Simulation summary

A 2D slab of SiBiTe3 (space group P-31m) (thickness 1 layer) was studied in PBEsol+D3, where its electron affinity (EA) equals 3.99 eV.
Within rMS-RPBEl, the MgCd2Se2Te (11-20) surface (space group P3m1) (4.4 Å thick film) is found to have an electron affinity (EA) of 3.13 eV.
Within GGA-PBEsol, the CdHg4S5 (010) surface (space group Cm) (8.3 Å thick film) is found to have an electron affinity (EA) of 4.77 eV.
A 2D slab of ZrTi2SnSe8 was studied in r²SCAN, where its electron affinity (EA) equals 5.78 eV.
Within BEEF-vdW, the InAlTe2 (11-20) surface (space group R3m) (8.1 Å thick film) is found to have an electron affinity (EA) of 4.77 eV.
the strontium arsenide (010) surface (space group Immm) (8.9 Å thick film) was studied in GGA-PBEsol, where its electron affinity (EA) equals 2.94 eV.
The (11-20) surface of Al2AsSb (space group P3m1) (8.3 Å film) was studied in HSE, where its electron affinity (EA) equals 3.63 eV.
The (010) surface of ScGaN2 (space group C2/m) (7.7 Å film) was studied in DFT-LDA (remark: doubtful: the cell's symmetry or starting geometry may have kept it from a lower structure), where its electron affinity (EA) equals 4.11 eV.
A (11-20)-oriented slab of Cs3K2AuAs2 (≈9-Å-thick layer, indices in the ordered crystal's lattice basis) was studied in HISS+SOC, where its electron affinity (EA) equals 1.82 eV.
The (110) surface of Cd2ZnSe3 (space group Cmc21) (4.1 Å film) was studied in HSE, where its electron affinity (EA) equals 3.31 eV.
the Pb3SnSe2Te2 (010) surface (space group Cm) (6.6 Å thick film) was studied in DFT-LDA, where its electron affinity (EA) equals 4.25 eV.
Within HSE, the (100) surface of Ca2MgSe3 (space group Immm) (8.1 Å film) is found to have an electron affinity (EA) of 2.89 eV.